Computed values

Task: estimate the HSE result for Sn on Si's site next to interstitial Fe in diamond cubic Si (Fd-3m) (charge +1, spin 3/2, about C2v symmetry, nucleus: Si with 4 Si at 2.35 to 2.36 Å, 4.55 Å from the atom with the most spin, mean of 2 alike) (remark: the isotropic part lacks core polarization).
Answer: A$_{iso}$(²⁹Si) -2.88 MHz and ²⁹Si dipolar hyperfine coupling T (A∥ = a$_{iso}$ + 2T) -0.35 MHz

Q: What does PBEsol on HSE06 geometries give for a vacancy of Ge next to a vacancy of Si in zinc-blende SiGe (F-43m) (an ordered alloy, charge -1, spin 1/2, about C1 symmetry, nucleus: Si with 4 Ge at 2.39 to 2.42 Å, 2.39 Å from the atom with the most spin) (remark: the ground state is unsure; sensitive to the k-mesh; the isotropic part lacks core polarization)?
A: The A$_{iso}$(²⁹Si) is -10.4 MHz and the ²⁹Si dipolar hyperfine coupling T (A∥ = a$_{iso}$ + 2T) is -3.34 MHz.

Q: What does PBEsol on HSE06 geometries give for Mg on Si's site in 4H-SiC (P63mc) (4H polytype, charge +1, spin 3/2, on the quasi-cubic site of Si, about C3v symmetry, nucleus: Si with 4 C at 1.86 to 1.90 Å, 1.86 Å from the atom with the most spin, mean of 6 alike) (remark: the isotropic part lacks core polarization)?
A: The A$_{iso}$(²⁹Si) is 4.93 MHz and the ²⁹Si dipolar hyperfine coupling T (A∥ = a$_{iso}$ + 2T) is -0.29 MHz.

Task: estimate the PBEsol on HSE06 geometries result for N on O's site next to Si on Ga's site in InGaZnO4 (P2/m) (Ga and Zn ordered in rows, charge +1, spin 1/2, on the O site with 2 Ga and 2 Zn at a mean 2.03 Å, about C1 symmetry, nucleus: Si with 3 O at 1.64 to 1.69 Å and 1 N at 1.76 Å, part of the defect, 1.76 Å from the atom with the most spin) (remark: the isotropic part lacks core polarization).
Answer: A$_{iso}$(²⁹Si) 29.4 MHz and ²⁹Si dipolar hyperfine coupling T (A∥ = a$_{iso}$ + 2T) -0.51 MHz

Task: estimate the DD-PBE0 on HSE06 geometries result for Ge on Si's site next to interstitial O in β-Si3N4 (P63/m) (charge -1, spin 1/2, about C1 symmetry, nucleus: Si with 4 N at 1.71 to 1.74 Å, 2.84 Å from the atom with the most spin) (remark: this charge is never the stable one; the isotropic part lacks core polarization).
Answer: A$_{iso}$(²⁹Si) 2.45 MHz and ²⁹Si dipolar hyperfine coupling T (A∥ = a$_{iso}$ + 2T) -0.86 MHz

Q: What does DD-PBE0 on HSE06 geometries give for the B$_{Si}$ defect in α-quartz SiO$_{2}$ (P3$_{2}$21) (charge +1, spin 1, about C2 symmetry, nucleus: Si with 4 O at 1.60 to 1.66 Å, 3.55 Å from the atom with the most spin, mean of 2 alike) (remark: a lower, rearranged state exists; HSE06, which gave the structure, may spread the hole too far; the isotropic part lacks core polarization)?
A: The A$_{iso}$(²⁹Si) is 1.44 MHz and the ²⁹Si dipolar hyperfine coupling T (A∥ = a$_{iso}$ + 2T) is -0.78 MHz.

Task: estimate the HSE result for Al on Si's site in Si2N2O (Cmc21) (charge 0, spin 1/2, about C1 symmetry, nucleus: Si with 1 O at 1.61 Å and 3 N at 1.71 to 1.76 Å, 1.76 Å from the atom with the most spin, mean of 2 alike) (remark: the isotropic part lacks core polarization).
Answer: A$_{iso}$(²⁹Si) 25.9 MHz and ²⁹Si dipolar hyperfine coupling T (A∥ = a$_{iso}$ + 2T) 0.19 MHz

Q: What does HSE give for the V$_{Hf}$ defect in zircon-type HfSiO$_{4}$ (charge -1, spin 1/2, about C1 symmetry, nucleus: Si with 4 O at 1.63 Å, 3.45 Å from the atom with the most spin) (remark: this charge is never the stable one; the isotropic part lacks core polarization)?
A: The A$_{iso}$(²⁹Si) is 1.08 MHz and the ²⁹Si dipolar hyperfine coupling T (A∥ = a$_{iso}$ + 2T) is -0.38 MHz.